Calculated properties

[r²SCAN+D3(BJ)] LiCuBr2 (space group P-4m2): theoretical VBM–CBM gap = 2.25 eV
[PBE+D3(BJ)] hexagonal La2O3, -3% biaxial strain in (0001), no Poisson relaxation: theoretical Eg^dir = 3.935 eV [observed: La2O3 (C-form, Ia-3): optical gap 5.6 eV (film, onset of strong absorption, UV absorption edge)]
[SCAN] TiTaC2 (space group P4/mmm), ε_[100] = +2.4%, uniaxial: DOS near EF (about ±0.2 eV) = 0.282 states/eV per atom, average electron speed at the Fermi level = 7.369 10⁵ m/s
[DFT (PBE)] TaSe2, atomically thin sheet, constrained to the VSe2 lattice: theoretical VBM–CBM gap = 0.00 eV
[r2SCAN meta-GGA] chalcopyrite CdSiAs2 (space group I-42d) (remark: without LO-TO splitting): ω_max(Γ) = 385 1/cm
[DFT (PBE)] LiLaHfTiO6 (space group F-43m), at 2.5 GPa (remark: doubtful): conduction-band effective mass = 0.65 m0
[PET-OMat-S (machine-learned potential)] TiW (space group Cmmm), +1% biaxial strain in the (001) plane (remark: without LO-TO splitting): ω_max(Γ) = 210 1/cm
[PET-OMAD-S (machine-learned potential)] CuPt-ordered In0.5Ga0.5As, (0001) in-plane biaxial strain of -1.5%: lowest zone-centre optic mode frequency (negative when imaginary) = 41.65 1/cm